formula & symmetry & case & method & result \\
\hline
Pr2Mo4O15 & P-1 & - & r2SCAN & bulk modulus 54 GPa \\
Y$_2$CuS & Cmcm, #63 & - & r2SCAN & volume 21.6 Å³/atom \\
ScMnSn$_2$ & Pbam, #55 & - & r2SCAN & volume 21.0 Å³/atom \\
Na$_3$ScBr$_6$ & P$\bar{3}$1c, #163 & - & r2SCAN & energy of formation -1.87 eV/atom \\
Ba$_3$CrO$_6$ & C2/m, #12 & - & HSE06 & calculated least direct gap 1.99 eV; density 5.89 g/cm³; energy above competing phases 276 meV/atom \\
AgMg$_2$GaTe$_4$ & I$\bar{4}$2m, #121 & - & derived from DFT (r2SCAN) & band gap of the r2SCAN run from which G0W0 starts 1.78 eV \\
DyAl3 & P63/mmc & - & r2SCAN & volume 19.1 Å³/atom \\
YPtCu & Pnma, #62 & (102)-oriented surface & r2SCAN & surface energy 1.36 J/m2 \\
Pt2S3 & R-3m & - & optB86b-vdW & volume 17.9 Å³/atom \\
chalcopyrite AgInS$_2$ & I$\bar{4}$2d, #122 & - & r2SCAN & shear modulus 15 GPa; Young's modulus 41 GPa \\
LiSnCl$_3$ & R3c, #161 & - & r2SCAN+rVV10 & energy of formation -1.56 eV/atom \\
Sr3Ni4In4 & I-43m & - & r2SCAN & volume 22.5 Å³/atom \\